Simulation summary

Formula	Symmetry	System	Method	Remark	Result
ionization of [CrF(H2O)5]²⁺ in water to H⁺ and the conjugate base [CrF(OH)(H2O)4]⁺	-	-	r2SCAN-D4/SMD//B3LYP-D4 with no outer waters and a literature proton hydration energy	the same calculation in ωB97M-V/SMD missed its lab check; the method's mean absolute error on like measurements is 4.0 log units	pKa at 25 °C 0.4
gas-phase dissociative ionization e⁻ + ZrCp(NMe2)3 → Zr(NMe2)3 + Cp⁺ + 2 e⁻	-	-	B2GP-PLYP-D3(BJ)//ωB97X-D3(BJ)	not checked against measurements	thermochemical threshold energy at 0 K 12.50 eV
loss of one H atom from adsorbed CH3N(CH3)CH2CHN(CH2)CH3 to the surface, forming CH3N(CH3)CH2CHN(CH2)CH2* and H*, on Si-terminated NiSi2(111)	-	-	harmonic transition-state theory on r2SCAN+rVV10//rev-vdW-DF2	the same calculation in rev-vdW-DF2 missed its lab check on barriers; the barrier may be too low, as DFT didn't follow the whole path	log10 of the forward rate constant in s⁻¹ (200 °C) 5.6; log10 of the forward rate constant in s⁻¹ (300 °C) 6.9; log10 of the forward rate constant in s⁻¹ (400 °C) 7.8; log10 of the backward rate constant in s⁻¹ (300 °C, per site at unit coverages) 2.7
M-phase (P21/c) ZrO2 (110) film with 8 layers of metal ions and vacuum on both sides	-	nothing adsorbed on either face	r2SCAN+rVV10	not checked against measurements	spacing between cation layers 1 and 2 (counted from the surface, mean of both faces) 1.269 Å; spacing between cation layers 2 and 3 (counted from the surface, mean of both faces) 2.277 Å; spacing between cation layers 3 and 4 (counted from the surface, mean of both faces) 1.438 Å; spacing between cation layers 4 and 5 (counted from the surface, mean of both faces) 2.187 Å
a 6-atom Mo cluster on Pt(111)	-	lowest form found, unreacted with the surface	RPBE	the same calculation in r2SCAN+rVV10 missed its lab check; rests on an intact structure that is metastable against reacting with the surface	binding energy per atom against isolated adatoms (positive if bound) 0.42 eV; energy to detach one atom as an isolated adatom 0.59 eV; energy per atom relative to the bulk metal 0.93 eV; binding energy per atom against free atoms (positive if bound) 4.72 eV; energy to split into adsorbed clusters of 4 and 2 atoms 0.62 eV; energy to split into adsorbed clusters of 3 and 3 atoms 0.23 eV
molybdenite (moly disulfide)	P6_3/mmc	interstitial aluminum	G₀W₀@r2SCAN + r2SCAN+rVV10 relaxation energies	a lower state may be missing; not converged with the cell's size; not checked against measurements	transition level above valence band (+2/+1) 0.24 eV
trigonal tantalum heminitride (Ta2N)	P-3m1	titanium atoms randomly occupying tantalum lattice sites, Ta-site fraction 5%, overall site fraction 3.0/100	DFT-PBEsol	-	root-mean-square displacement of the atoms from their lattice sites 0.02 Å; largest principal strain against the perfect crystal at equal volume (in any cell, uncertain by up to 2 points) 0.4 %
gas-phase dissociative ionization e⁻ + PMe2(iPr) → PMe(iPr) + CH3⁺ + 2 e⁻	-	-	PBE0-D3(BJ)//ωB97X-D3(BJ)	not checked against measurements	thermochemical threshold energy at 0 K 13.04 eV
gaseous GeCl2(NH2)	-	name: amidodichlorogermanium	ωB97M-V without VV10//ωB97X-D3(BJ)	not checked against measurements	mean static electronic polarizability 10.7 Å³
bare Ru(0001)	-	N atom (bonded to N and C, and to 2 Ru of the surface) of intact adsorbed benzotriazole, coverage 0.99 per nm²	r2SCAN+rVV10	-	bond length N-N 1.37 Å; bond length N-C 1.38 Å; shortest bond length N-Ru (to the surface) 2.26 Å; longest bond length N-Ru (to the surface) 2.55 Å; height above the adsorbate-free surface's top heavy atom 1.9 Å
orthorhombic nickel monosilicide (NiSi)	Pnma	randomly located silicon vacancy defects (V_Si), c = 3.1/100 per lattice site, or 6% relative to Si sites only, static ions, directional average	LDA + Kubo-Greenwood on PBEsol geometries	not checked against measurements; a cell changed shape, which a film might not allow	residual resistivity 35.7 μΩ cm; residual resistivity per defect concentration 11 μΩ cm per % of sites
fluorinated wz-ZnO(10-10), 11.9 F nm⁻²	-	reaction Zn(OCH3)* + F* → Zn vacancy + ZnF(OCH3)(g) at a top Zn atom (originally bonded to 4 F and 1 O), A = 1.34 nm² per surface cell	r2SCAN+rVV10	not checked against measurements; the surface is metastable, as it has a lower form	desorption energy of the etch product 3.16 eV
α-cristobalite SiO2(101) surface with 4.9 single silanol groups per nm²	-	O atom (in C4H10AlO4; bonded to C and O) of the adsorbed product of the step O-AlMe(OiPr)* + O3 → O-AlMe(OCMe2-OOOH)* (earlier: AlMe2(OiPr) monomer binds at O-H and loses Me as CH4), adsorbed at a surface density of 0.61 × 10¹⁴ per cm²	PBEsol ΔSCF on r2SCAN+rVV10 geometries	its lab check passed, but had no case like this; the product may have lower forms	core-level O 1s binding energy (from the vacuum level of the adsorbate-free surface, calibrated to one measured line) 538.70 eV; core-level O 1s binding-energy shift (relative to the substrate's own line) 0.76 eV
dissociation of TaCl3* into TaCl2* and Cl* on N-terminated ε-TaN(10-11)	-	-	harmonic transition-state theory on r2SCAN+rVV10//rev-vdW-DF2	the same calculation in rev-vdW-DF2 missed its lab check on barriers	log10 of the forward rate constant in s⁻¹ (200 °C) 9.5; log10 of the forward rate constant in s⁻¹ (300 °C) 10.0; log10 of the forward rate constant in s⁻¹ (400 °C) 10.3; log10 of the backward rate constant in s⁻¹ (300 °C, per site at unit coverages) 5.3; log10 of the reaction probability per collision from the gas (300 °C) 0.0
gas-phase reaction Ru(vtms)(CO)4 → Ru(CO)4 + SiMe3(vinyl)	-	vtms: vinyltrimethylsilane	CCSD(T)//PBE0-D3(BJ)	-	bond dissociation enthalpy at 298 K 133.7 kJ/mol
(0001)-oriented β-Si3N4 with surface concentrations of 6.0 × 10¹⁴ NH2/cm² and 6.0 × 10¹⁴ NH/cm²	-	Si atom (in C5H15N2Si; bonded to 2 N and C, and to N of the surface) of the adsorbed product of the step N-H* + SiMe2(NMe2)2 → N-SiMe(NMe2)2* + CH4, adsorbed at a surface density of 0.67 × 10¹⁴ per cm²	r2SCAN+rVV10	the product may have lower forms	bond length Si-N 1.74 Å; bond length Si-C 1.87 Å; bond length Si-N (to the surface) 1.72 Å; height above the adsorbate-free surface's top heavy atom 1.7 Å
substrate-free ultrathin HfO2 film (polar orthorhombic Pmn21 parent phase, (101) orientation, 6 cation layers)	-	indexed on a 3.4 × 5.1 × 3.8 Å cell, 1×2 cell, with 1 × (O²⁻ added on the positive face and O²⁻ taken off on the negative face) per 52 Å² cell	r2SCAN on r2SCAN+rVV10 geometries	not checked against measurements; includes the effect of the field from its faces' net charge; it may have no barrier to the lower form; rough, as the bare film leaves this phase; only metastable	energy change from the bare film (per pair of charges put on the faces, negative if favorable) 3.965 eV
gallium monoarsenide (GaAs)	-	interstitial nickel, neutral charge state	PBEsol (partly with r2SCAN force constants) + T-matrix	not checked against measurements; rough, as an atom is too loosely held to be harmonic	resonant phonon-scattering frequency 3.4 THz
gas-phase dissociative ionization e⁻ + SiMe2(NiPr2) → SiMe2 + NiPr2⁺ (rearranged) + 2 e⁻	-	-	B2GP-PLYP-D3(BJ)//ωB97X-D3(BJ)	not checked against measurements	thermochemical threshold energy at 0 K 7.90 eV
3C-SiC (F-43m) with Sb on 3.7% of the C sites (1.8×10²¹ cm⁻³)	-	periodic array of neutral dopants, at the undoped r2SCAN lattice, no spin-orbit coupling	HSE06 on r2SCAN geometries	this method missed its lab check	optical effective mass (undoped host with as many electrons in rigid bands) 0.371 m_e; unscreened plasma energy (undoped host with as many electrons in rigid bands) 2.58 eV
low-density amorphous InGaZnO4 (4.75 g/cm³)	-	Ga atom (neighbours O at 1.82, 1.82, 1.84 and 1.85 Å; nearest metal In at 2.79 Å), defect-free quenched configuration #2	DFT-r2SCAN	not checked against measurements; a learned potential made the glass	initial-state Ga 1s binding-energy shift (relative to its element's mean in the defect-free film) -0.54 eV
wurtzite-structure AlN with 8.33% of its cation sites occupied by Y	-	single-domain (0001) epitaxial film, -2% biaxial strain, alloy modeled by one Al44Y4N48 SQS	DFT-PBEsol	the same calculation in r2SCAN+rVV10 missed its lab check	piezoelectric constant d33,f of a clamped film (along its normal) 3.99 pm/V
orthorhombic Rh5Si3	Pbam	-	r2SCAN+rVV10//rev-vdW-DF2	-	formation energy -0.78 eV per atom
wurtzite AlN	P63mc	B on Al's site next to a vacancy of Al, in its lowest form at each charge	DFT-r2SCAN	not checked against measurements	transition level above valence band (-2/-3) 2.52 eV; pressure coefficient of the transition level's height above the valence band (-2/-3) 10 meV/GPa; pressure coefficient of the transition level's depth below the conduction band (-2/-3) 32 meV/GPa